Computed values

| Formula | Case | Theory | Remark | Result |
|---|---|---|---|---|
| a-InGaZnO4 model prepared by cooling at 3 K/ps | O atom (bonded to 1 In, 1 Ga and 1 Zn; 3.89 Å from the defect) at an O vacancy holding one H (charge +1; as H on metal; the missing O was bonded to 2 Ga and 1 Zn; nearest metals Ga at 1.7 Å, Zn at 1.8 Å, Ga at 2.1 Å, Zn at 3.6 Å and In at 3.6 Å) | DFT-r2SCAN | such values missed their lab check; a learned potential made the glass; includes a lasting rearrangement of the glass | oxygen-17 quadrupolar coupling C_Q 5.00 MHz; electric-field-gradient (EFG) asymmetry η 0.24 |
| dried a-SiO2 slab with a free OH coverage of 1.4 nm⁻² and strained Si exposed at the surface | O atom (bonded to H and C, and to Si of the surface) of intact adsorbed MeOH, coverage 0.69 per nm² | PBEsol ΔSCF on r2SCAN+rVV10 geometries | its lab check passed, but had no case like this; one small patch, and a learned potential made the glass; the surface is metastable, as it has a lower form | O 1s XPS peak position on a binding-energy scale zeroed at the adsorbate-free surface's vacuum level and calibrated with one measured line 541.50 eV; O 1s binding energy shift relative to the substrate peak 3.32 eV |